{"formula": "K", "sg": "Cmcm", "case": "axes a < b < c", "xc": "r²SCAN + Boltzmann transport with electron-phonon scattering", "remark": "in the main functional it relaxed into a higher symmetry", "phonon-limited resistivity at 295 K (along a) [μΩ cm]": 3.19, "phonon-limited resistivity at 295 K (along b) [μΩ cm]": 3.19, "phonon-limited resistivity at 295 K (along c) [μΩ cm]": 3.22, "phonon-limited resistivity at 295 K (from the conductivity's mean over directions) [μΩ cm]": 3.20, "electron mean free path at 295 K, as ρλ over the phonon-limited resistivity [nm]": 71.8}
{"formula": "NiF2(110) surface", "case": "reaction Ni* + 2 F* + Sn(acac)2(g) → Ni vacancy + NiF(acac)(g) + SnF(acac)(g) at a top Ni atom (originally bonded to 5 F), 1.20 nm² supercell", "xc": "HSE06-D3(BJ)//r²SCAN+rVV10", "remark": "r2SCAN+rVV10 missed its lab check on which materials etch", "overall reaction energy per atom removed [eV]": 4.10}
{"formula": "otherwise hydrogen-covered GaN(0001) surface", "case": "reaction CH3* + H* → CH4(g) (recombinative desorption) at two neighbouring top atoms (Al-CH3 and Ga-H), 0.75 ML H coverage, 1.05 nm² surface cell", "xc": "r²SCAN+rVV10", "remark": "not checked against measurements", "reaction energy (to the separated products) [eV]": 2.17}
{"formula": "an isolated pair of neutral Ge and In atoms", "case": "lowest electronic state found, head-on collision, by centre-of-mass energy", "xc": "scalar-relativistic MP2", "remark": "not checked against measurements", "distance of closest approach (at 1 eV) [Å]": 1.953, "distance of closest approach (at 3 eV) [Å]": 1.829, "distance of closest approach (at 10 eV) [Å]": 1.619, "distance of closest approach (at 30 eV) [Å]": 1.381, "distance of closest approach (at 100 eV) [Å]": 1.117, "distance of closest approach (at 300 eV) [Å]": 0.890}